Calculated properties

## Au₂Sn₃ (R3̄c)
PET-MAD-S 1.6 (machine-learned potential) results
formation energy: -0.06 eV/atom

## In₃NPAs (Cm), neutral indium-site vacancy (next to 2 N), 36-atom cell
r2SCAN meta-GGA results
remark: doubtful: the moment doesn't fit the electron count, so bands are partly filled on this k-mesh
calculated energy separation between the highest filled and lowest empty states: 0.000 eV